Simulation summary

We ran DFT-r2SCAN on a Ga atom (with a share of the trapped electrons; neighbours O at 1.86, 1.88 and 2.18 Å; nearest metal Zn at 2.44 Å; 1.67 Å from the defect) at an O vacancy holding one H (charge -1; as H on metal; the missing O was bonded to 1 In, 1 Ga and 2 Zn; nearest metals Ga at 1.7 Å, Zn at 1.9 Å, In at 2.4 Å, Zn at 2.5 Å and Ga at 3.5 Å) in amorphous InGaZnO4 cooled from the melt at 3 K/ps (remark: such values missed their lab check; a learned potential made the glass; it may ionize in a larger cell; metals trap two of the electrons, and in HSE06 such forms are almost never as stable as charge +1) and found that its C_Q (e²qQ/h) of ⁷¹Ga is 32.2 MHz and its asymmetry ηQ of the quadrupole coupling tensor is 0.57. We ran r2SCAN+rVV10 on the reaction [CHO2]* + Ru(tmm)(CO)3 → [CHO2]Ru(tmm)(CO)2* + CO (Ru(tmm)(CO)3 = tricarbonyl(trimethylenemethane)ruthenium) at a full inhibitor layer of HCOOH (bound by HCOOH + OH* → CHO2* + H2O; 4.1 per nm²), less one molecule per cell, on a-SiO2 with a surface OH coverage of 4.1 per nm² (cell footprint 1.45 nm²) (remark: an unconfirmed saddle; one patch of a glass that a learned potential made; the slab has a lower form) and found that its interatomic distance between the reacting ruthenium and oxygen atoms at the transition state is 2.66 Å and its interatomic distance between the reacting ruthenium and carbon atoms at the transition state is 2.68 Å. When SiHBr3(a) → SiBr3(a) + H(a) on the Si-terminated (111) face of TiSi2, Strukturbericht C54 is calculated with RPBE//rev-vdW-DF2 (remark: no saddle, as the path falls straight to the products), the peak energy of the proposed reaction pathway with respect to the gaseous reactant is 0.44 eV. We ran scalar-relativistic PBE0 on the Cd–Sn pair (neutral atoms, isolated) (lowest electronic state obtained, classical binary collision, repulsive part of the potential only, energy in the centre-of-mass frame) (remark: not checked against measurements) and found that its cross section for momentum transfer at an energy of 100 eV is 5.44 Å², its cross section for momentum transfer at an energy of 300 eV is 3.56 Å², its cross section for momentum transfer at an energy of 1000 eV is 1.99 Å² and its cross section for momentum transfer at an energy of 3000 eV is 1.09 Å². When Hf-site La (LaHf) in monoclinic HfO2 (defects of charge -1 at 1×10²⁰ cm⁻³, no scattering by free electrons or holes, mean over crystal directions) is calculated with PBEsol (partly with r2SCAN force constants) + T-matrix and Boltzmann transport (remark: the same calculation in r2SCAN missed its lab check on dopants that give free carriers; the defect's scattering is probably a little low; the host's anharmonic force constants fit less well than usual), the phonon thermal conductivity at 300 K with defect-induced force-constant changes but no mass difference is 10.9 W/(m K). We ran RPBE + Boltzmann transport on SrCu2Si2 in I4/mmm (remark: the same calculation in r2SCAN missed its lab check) and found that its electrical resistivity due to phonon scattering at 673 K, current along a is 30.5 micro-ohm cm, its electron-phonon resistivity at 673 K along [001] is 19.1 micro-ohm cm and its phonon-limited electrical resistivity at 673 K, averaged over directions is 25.4 micro-ohm cm. We ran CCSD(T)//ωB97X-D3(BJ) on the gas-phase dissociative ionization e⁻ + InCl(AsH3) → In(AsH3) + Cl⁺ + 2 e⁻ (remark: not checked against measurements) and found that its thermochemical threshold at 0 K is 17.40 eV. When an intermediate of the gas-phase ligand exchange RhF6 + AlCl3 → RhClF5 + AlCl2F (quartet, whose only reacting bonds are the old Rh-F and the new Al-F) is calculated with ωB97X-D3(BJ), the ΔS with respect to the free reactants at 298 K and 1 bar is -120.7 J/(mol K), the length of the shorter additional bond between the reactants (F-Al) is 1.78 Å, the Mayer bond order of the shorter additional F-Al bond between the two reactants is 0.69, the F–Al bond length for the longer additional bond between the two reactants is 1.79 Å, the MBO(F–Al) for the longer additional inter-reactant bond is 0.69 and the Hirshfeld partial charge summed over the first reactant's atoms is -0.49 e. We ran DFT-r2SCAN on an O atom (bonded to 4 In; 2.78 Å from the defect) at an O vacancy holding two H (charge 0; as two H on metals; the missing O was bonded to 1 In, 1 Ga and 1 Zn; nearest metals Zn at 1.5 Å, Ga at 2.0 Å, In at 2.2 Å, Ga at 2.8 Å and Zn at 3.7 Å) in amorphous In-Ga-Zn oxide (In:Ga:Zn = 2:1:1) (remark: such values missed their lab check; a learned potential made the glass) and found that its ¹⁷O C_Q is 1.30 MHz and its asymmetry ηQ of the quadrupole coupling tensor is 0.84. We ran DD-PBE0 on N on O's site in amorphous Ga-Zn oxide (Ga:Zn = 1:2) (at an O site originally bonded to Zn at 1.96 Å, Zn at 1.97 Å, Zn at 1.99 Å, Zn at 2.00 Å) (remark: a learned potential made the glass; not checked against measurements, and a related check on crystals missed; a single hole may be bound too weakly; one site in one model) and found that its effective two-electron correlation energy (U_eff) is 1.08 eV. We ran HSE06 on r2SCAN geometries on a Zn atom (neighbours O at 1.91, 1.94, 1.97 and 2.05 Å; nearest metal Zn at 3.20 Å; 2.34 Å from the defect) at interstitial H (charge 0; as H on metal; nearest metals Zn at 1.7 Å, Ga at 2.0 Å, Zn at 2.3 Å, Ga at 2.5 Å and Ga at 3.4 Å) in amorphous oxide with a metal composition of In:Ga:Zn = 1:1:2 (remark: a learned potential made the glass; the structure isn't a minimum in HSE06; the isotropic part lacks core polarization; this form is never the stable one in HSE06) and found that its ⁶⁷Zn Fermi contact coupling constant is -11.8 MHz, its smallest-magnitude principal value of the ⁶⁷Zn hyperfine tensor is -11.3 MHz, its zinc-67 principal hyperfine parameter A of intermediate magnitude is -11.6 MHz and its ⁶⁷Zn hyperfine principal value (largest in magnitude) is -12.5 MHz. When the reaction O-[C4H12NSi]* + MoOF4 → O-MoOF3* + [C4H12NSi]F at a full inhibitor layer of bis(dimethylamino)dimethylsilane (bound by SiMe2(NMe2)2 + H* → SiC4H12N* + C2H7N; 1.8 per nm²) on amorphous Al2O3 with 7.2 OH per nm² (1.11 nm² cell) is calculated with HSE06-D3(BJ)//r2SCAN+rVV10 (remark: not checked against measurements; one patch of a glass that a learned potential made; other bonds change too; the slab has a lower form), the reaction energy with the products still adsorbed, referenced to the separated reactants is -1.06 eV and the E(separated products) − E(separated reactants) is -0.46 eV. We ran DFT-r2SCAN on interfacial Re in the Mo(110)/Si3N4(0001) coincidence interface (beta polymorph of Si3N4) (minimum-energy site, areal solute density 1/1.05 nm⁻², commensurate 15:2 surface cells, θ = 19.5°, ε(Si3N4) = 3.6%, 1.5%) (remark: an idealized interface, with no sites tried inside the Si3N4) and found that its r_min(Re–Si) measured from the solute is 2.43 Å, its r_min(Re–Mo) measured from the solute is 2.52 Å, its r_min(Re–N) measured from the solute is 3.20 Å, its q_Bader of the Re solute is -0.83 e, its on-site moment of the Re solute by Hirshfeld population analysis is 0.00 Bohr magnetons and its Voronoi cell volume of the Re solute is 15.1 Å^3. We ran DD-RSH-CAM on O-site Si (SiO) in alpha-Ga2O3 in R-3c (remark: this charge state isn't settled) and found that its nearest-neighbour Si–O distance, charge state +6 is 1.77 Å, its silicon displacement from the lattice site in the +6 charge state is 2.05 Å, its nearest-neighbour Si–O distance, charge state +4 is 1.74 Å, its silicon displacement from the lattice site in the +4 charge state is 2.16 Å, its nearest-neighbour Si–O distance, charge state +2 is 1.68 Å and its silicon displacement from the lattice site in the +2 charge state is 1.25 Å. When an ordered monolayer of the thiol C12H10S (R-SH → RS* + ½ H2, R = biphenyl-4-yl) on clean Mo(110) is calculated with optB88-vdW on rev-vdW-DF2 geometries (remark: not checked against measurements; a small difference, which magnifies errors), the incremental reaction energy per added molecule (3.58 → 4.09 nm⁻², negative if exothermic) is -2.5 eV and the incremental reaction energy per added molecule (4.09 → 4.77 nm⁻², negative if exothermic) is -4.1 eV. We ran DFT-HSE06 on Al on Si's site next to Ga on Si's site in diamond cubic Si in Fd-3m (in its lowest form at each charge) (remark: the pair may not be bound) and found that its change in charged-state formation energy at EF = VBM, q = -2, hydrostatic ΔV/V = -1.5% is 78 meV, its change in charged-state formation energy at EF = VBM, q = -2, hydrostatic ΔV/V = +1.5% is -79 meV, its E_f(ε) − E_f(0) for charge state q = -2 with EF at the VBM, biaxial strain ε = -2% in the (001) plane, most favorable orientation is -71 meV, its ΔE_form (-1% strain, uniaxial stress ∥ [110], q = -2, EF at VBM, most stable orientation) is -119 meV and its ΔE_form (+1% strain, uniaxial stress ∥ [110], q = -2, EF at VBM, most stable orientation) is -112 meV. We ran DFT-r2SCAN on an O atom (bonded to 1 Ga and 3 Zn; 3.97 Å from the defect) at an O vacancy (charge 0; the missing O was bonded to 2 Ga and 1 Zn; nearest metals Ga at 1.5 Å, Ga at 1.8 Å, Zn at 2.7 Å, Ga at 3.4 Å and Zn at 3.5 Å) in amorphous oxide with a metal composition of In:Ga:Zn = 1:3:2 (remark: such values missed their lab check; a learned potential made the glass; the sign means little, as η is near 1) and found that its ¹⁷O C_Q is -2.43 MHz and its asymmetry ηQ of the quadrupole coupling tensor is 0.93. When a (001) superlattice of rutile TiO2 and GeO2 (1 and 3 cation planes in turn, stress-free, space group Cmmm, the ideal rutile cell's axes a ≤ b, single domain at 0 K and fixed strain) is calculated with r2SCAN+rVV10 with PBEsol's Born charges and ε∞ (remark: this method missed its lab check; undoped rutile TiO2 comes out much too soft), the static relative permittivity εr (lowest principal value) is 18.1, the intermediate principal static relative permittivity is 22.4 and the highest principal value of the static permittivity tensor is 26.0. When tetragonal P42/nmc Hf0.5Zr0.5O2 with Ti substituting 6.25% of the cations (εxx = εyy = +3% referred to the polar phase's (111) plane, this phase's own lowest-energy orientation, one SQS realization, Hf15Zr15Ti2O64) is calculated with HSE06 on r2SCAN+rVV10 geometries (remark: not checked against measurements; the tetragonal cell is distorted, and is tetragonal only on average), the highest occupied level relative to that of the polar Pca2_1 film, aligned at the anions is -0.05 eV and the CBM position referenced to the CBM of the polar Pca21 film, using anion alignment is 0.23 eV. We ran r2SCAN-D4//ωB97X-D3(BJ) on the gas-phase dissociative electron attachment e⁻ + MoCpCl2 → MoCpCl + Cl⁻ (remark: not checked against measurements) and found that its thermochemical threshold at 0 K is 0.46 eV. We ran scalar-relativistic MP2 on the Ca–Pd pair (neutral atoms, isolated) (lowest-energy state found, zero impact parameter, as a function of c.m. collision energy) (remark: not checked against measurements) and found that its r_min(E = 1 eV) is 1.741 Å, its r_min(E = 3 eV) is 1.648 Å, its r_min(E = 10 eV) is 1.481 Å, its r_min(E = 30 eV) is 1.281 Å, its r_min(E = 100 eV) is 1.029 Å and its r_min(E = 300 eV) is 0.807 Å. We ran rev-vdW-DF2 on RhAl(110) slab with Al/Rh termination carrying adsorbed Al(N(CH3)2)Cl2 and found that its d_min(Al–Rh), adsorbate Al to surface Rh is 2.47 Å, its shortest Al_ads–Al_surf distance is 2.81 Å, its d_min(N–Al), adsorbate N to surface Al is 2.03 Å, its d_min(Cl–Rh), adsorbate Cl to surface Rh is 2.60 Å, its Al–N bond length in the adsorbate is 1.96 Å and its C–N bond length in the adsorbate is 1.48 Å. When delta-ZrH2 in Fm-3m (r2SCAN structure) is calculated with DFT-HSE06 (remark: the lattice has imaginary phonons at 295 K in one or more functionals), the ballistic conductance per unit area across the (001) plane is 0.543 ×10¹⁵ S/m², the ballistic conductance per unit area across the (110) plane is 0.557 ×10¹⁵ S/m² and the ballistic conductance per unit area across the (111) plane is 0.565 ×10¹⁵ S/m². We ran PBE0-D3(BJ)/SMD//B3LYP-D4 on the reaction of HF2⁻ with Si(OSiH3)(GeH3)2-GeH3 in water, breaking the Si–Ge bond (cluster model of native-oxide-covered SiGe) (extra explicit waters: 3, etchant: 1 M, mechanism: associative) (remark: this method missed its lab check; rough, as its top isn't a saddle; ωB97M-V's barriers for Ge and SiGe are far above those from measured etch rates) and found that its Δ‡G at 25 °C (greatest increase from the reactants or any preceding local minimum) is 72.7 kJ/mol and its log10 of the reaction rate per bond in 1/s from the Eyring equation at 25 °C with 1 M etchant is 0.1. We ran ωB97X-D3(BJ) on the gas-phase reaction SiCl3(CH2CH2CH3) + cyclo[NHSiH2NHSiH2] → SiCl2(CH2CH2CH3)(cyclo[NSiH2NHSiH2]) + HCl (second reactant: a molecular model of a silazane ring of two Si; surface modeled: silicon nitride) and found that its Si–Cl bond distance (reacting bond, first reactant) is 2.04 Å, its Si-Cl Mayer BO (reacting bond, reactant 1) is 1.20 and its Hirshfeld atomic charge on silicon in reactant 1 is 0.36 e. We ran HSE06 (relaxed in HSE06) on an O vacancy holding two H in amorphous In-Ga-Zn oxide (In:Ga:Zn = 5:1:6) (Fermi level at the conduction band minimum, against ½O2 and ½H2) (remark: a learned potential made the glass; not checked against measurements) and found that its SD of E_form over sites (charge state +2) is 0.52 eV. When trisilylamine adsorbed on 4H-SiC(0001), with one H on each top Si atom (molecular adsorption, coverage 1.02 nm⁻²) is calculated with HSE06-D3//r2SCAN+rVV10 (remark: not checked against measurements), the electronic adsorption energy ΔE_ads, exothermic negative is -0.56 eV. When Al/F co-substituted rutile TiO2 (1 Ti-site Al and 1 O-site F per 8 f.u.) (lowest-energy arrangement considered, (101) film with in-plane lattice parameters fixed to those of MoO2, SG P1, axes as in ideal rutile) is calculated with DFT-PBEsol (remark: the same calculation in PBEsol on the r2SCAN+rVV10 structure missed its lab check; for one orientation of the dopants), the optical dielectric constant ε_opt (E ∥ a) is 5.54, the b-axis optical permittivity is 5.77 and the cc component of the high-frequency dielectric tensor ε∞ is 7.08. We ran r2SCAN+rVV10 on wurtzite AlN with substitutional Be (2.08% of cations) and substitutional O (2.08% of anions) (fully relaxed, single Al47BeN47O SQS) and found that its ECN(Al) is 4.0, its average bond length of Al is 1.887 Å, its ECN(Be) is 3.0, its average bond length of Be is 1.718 Å, its ECN(N) is 4.0 and its average bond length of N is 1.883 Å. When gaseous Ni(CO)3(NH3) (name: amminetricarbonylnickel) is calculated with B2GP-PLYP-D3(BJ)//ωB97X-D3(BJ) (remark: not checked against measurements; spin-contaminated), the adiabatic EA (anion relaxes to weakly associated fragments) is 0.08 eV and the VDE (anion optimizes to a loose complex of fragments) is 1.16 eV. When electron-impact ion-pair formation of Re⁺ and F⁻ from gas-phase ReF is calculated with B2GP-PLYP-D3(BJ)//ωB97X-D3(BJ) (remark: not checked against measurements; includes a large, rough spin-orbit shift; a ground state's spin is unsure), the thermochemical threshold at 0 K is 8.90 eV. We ran LC-ωPBE-D3(BJ)/SMD//B3LYP-D4 on the combined attack of H3PO4 and H3O⁺ on a Si(OSiH3)2(OH)-OSiH3 cluster representing SiO2 with Si–O bond rupture in aqueous medium (associative mechanism, 3 additional explicit waters, preformed etchant complex at 1 mol/L) (remark: this method missed its lab check; in ωB97M-V/SMD it lies below a neighboring minimum, so is no barrier from that side) and found that its Gibbs energy ΔG of the Si–O bond-breaking transition state TS3 at 25 °C referenced to infinitely separated reactants is 57.8 kJ/mol.